DFT results

Within PBEsol, NbAlN₂ (space group P-3m1) (+1.2% (0001) biaxial strain) (remark: doubtful) is found to have a ⟨v_F⟩ of 4.367 10⁵ m/s.